{"formula": "Y3GeTe2", "sg": "P-3m1, trigonal", "xc": "DFT (PBEsol)", "product of resistivity and electron mean free path in the ab plane [10⁻¹⁶ Ω m²]": 22.84, "ρλ product along [001] [10⁻¹⁶ Ω m²]": 22.49, "Hill-averaged Poisson ratio": 0.254, "longitudinal acoustic velocity (polycrystalline average) [km s⁻¹]": 4.404, "polycrystalline transverse sound velocity [km s⁻¹]": 2.529, "ΘD (elastic) [K]": 278.5}
{"formula": "Pd2PtTi", "sg": "P4/mmm, tetragonal", "case": "with the lattice vectors of HfPtPd2", "xc": "DFT (PBEsol)", "product of resistivity and electron mean free path in the ab plane [10⁻¹⁶ Ω m²]": 35.81, "ρλ product along [001] [10⁻¹⁶ Ω m²]": 45.15}
{"formula": "W2C", "sg": "R-3m", "xc": "DFT (PBEsol)", "product of resistivity and electron mean free path in the ab plane [10⁻¹⁶ Ω m²]": 7.590, "ρλ product along [001] [10⁻¹⁶ Ω m²]": 10.75}
{"formula": "PtLaTe", "sg": "P-6m2, hexagonal", "xc": "DFT (r2SCAN)", "product of resistivity and electron mean free path in the ab plane [10⁻¹⁶ Ω m²]": 24.90, "ρλ product along [001] [10⁻¹⁶ Ω m²]": 10.22}